an O vacancy with added H near the interface of SiO₂ on relaxed Si₀.₅Ge₀.₅(001) (0.0 Å into the a-SiO₂ from interface 1) was studied in r2SCAN (remark: one site in one model; not checked against measurements), where its binding energy of H relative to an interstitial H 8.6 Å into the Si₀.₅Ge₀.₅, E_F at the VBM of Si₀.₅Ge₀.₅ (positive = bound) equals 0.44 eV, its binding energy (positive if bound) relative to interstitial H 8.6 Å into the Si₀.₅Ge₀.₅, Fermi level at mid-gap of Si₀.₅Ge₀.₅ equals 0.51 eV and its energy to release H into an interstitial site 8.6 Å into Si₀.₅Ge₀.₅, Fermi level at the Si₀.₅Ge₀.₅ conduction-band minimum equals 0.51 eV.